zincite (zinc(II) oxide), copper-for-zinc substitution paired with a zinc vacancy, charge 0, spin 3/2, about C1 symmetry, nucleus: Zn with 4 O at 1.94 to 2.01 Å, 3.18 Å from the atom with the most spin by DFT-HSE06 (remark: sensitive to the k-mesh) → eQV_zz/h (⁶⁷Zn) 16.5 MHz, asymmetry parameter of the electric-field-gradient (EFG) tensor 0.22, spin density integrated over the atom's Voronoi cell 0.009 electrons, net s-electron spin within the atom's projector augmented-wave sphere -0.005 electrons, local p-channel spin population (PAW-sphere projection) -0.005 electrons, d-projected spin magnetization within the atom's PAW sphere 0.020 electrons
InGaZnO4 [P2/m], interstitial F, Ga and Zn ordered in rows, charge +2, spin 3/2, about Cs symmetry, nucleus: Zn with 5 O at 1.95 to 2.24 Å, 4.98 Å from the atom with the most spin, mean of 2 alike by PBEsol on HSE06 geometries → eQV_zz/h (⁶⁷Zn) -5.45 MHz, spin density integrated over the atom's Voronoi cell 0.025 electrons